DFT results

Crystal & Symmetry & Functional & Remark & Result \\
\hline
BaSe$_3$ & P-42$_1$m & r2SCAN+rVV10 & - & maximum phonon frequency 255 cm⁻¹; frequency of the highest longitudinal optical (LO) mode at the Γ point 255 cm⁻¹; arithmetic mean of the phonon frequencies 117 cm⁻¹; Debye temperature Θ$_D$ based on the mean phonon frequency ⟨ω⟩ 225 K; width of the widest forbidden frequency range between phonon bands 93 cm⁻¹; zero-point vibrational energy (ZPVE) 21.8 meV per atom \\
Na$_3$GdC$_3$O$_9$ & Ama2 & r²SCAN & - & maximum phonon frequency 1600 cm⁻¹; frequency of the highest longitudinal optical (LO) mode at the Γ point 1600 cm⁻¹; arithmetic mean of the phonon frequencies 514 cm⁻¹; Debye temperature Θ$_D$ based on the mean phonon frequency ⟨ω⟩ 985 K; width of the widest forbidden frequency range between phonon bands 319 cm⁻¹; zero-point vibrational energy (ZPVE) 95.5 meV per atom \\
La6TeO12 & R-3 & r²SCAN & - & maximum phonon frequency 658 cm⁻¹; arithmetic mean of the phonon frequencies 292 cm⁻¹; Debye temperature Θ$_D$ based on the mean phonon frequency ⟨ω⟩ 561 K; width of the widest forbidden frequency range between phonon bands 26 cm⁻¹; zero-point vibrational energy (ZPVE) 54.4 meV per atom; specific heat capacity at constant volume c$_V$ (T = 298 K) 0.340 J/g·K \\
full-Heusler AuBa$_2$Sb & - & r2SCAN+rVV10 & - & maximum phonon frequency 130 cm⁻¹; frequency of the highest longitudinal optical (LO) mode at the Γ point 130 cm⁻¹; arithmetic mean of the phonon frequencies 69 cm⁻¹; Debye temperature Θ$_D$ based on the mean phonon frequency ⟨ω⟩ 131 K; width of the widest forbidden frequency range between phonon bands 0 cm⁻¹; zero-point vibrational energy (ZPVE) 12.7 meV per atom \\
La$_3$Sb$_5$O$_{12}$ & I-43m & r²SCAN & - & maximum phonon frequency 697 cm⁻¹; frequency of the highest longitudinal optical (LO) mode at the Γ point 683 cm⁻¹; arithmetic mean of the phonon frequencies 288 cm⁻¹; Debye temperature Θ$_D$ based on the mean phonon frequency ⟨ω⟩ 553 K; width of the widest forbidden frequency range between phonon bands 23 cm⁻¹; zero-point vibrational energy (ZPVE) 53.6 meV per atom \\
BaZrWO6 & P-31c & r²SCAN & - & maximum phonon frequency 794 cm⁻¹; arithmetic mean of the phonon frequencies 346 cm⁻¹; Debye temperature Θ$_D$ based on the mean phonon frequency ⟨ω⟩ 664 K; width of the widest forbidden frequency range between phonon bands 70 cm⁻¹; zero-point vibrational energy (ZPVE) 64.3 meV per atom; specific heat capacity at constant volume c$_V$ (T = 298 K) 0.338 J/g·K \\
Au3SnP7 & P21/m & r²SCAN & may be too low, without LO-TO splitting & maximum phonon frequency 470 cm⁻¹ \\
RhAsS & P2$_1$3 & r²SCAN & - & maximum phonon frequency 390 cm⁻¹; arithmetic mean of the phonon frequencies 250 cm⁻¹; Debye temperature Θ$_D$ based on the mean phonon frequency ⟨ω⟩ 479 K; width of the widest forbidden frequency range between phonon bands 25 cm⁻¹; zero-point vibrational energy (ZPVE) 46.4 meV per atom; specific heat capacity at constant volume c$_V$ (T = 298 K) 0.313 J/g·K \\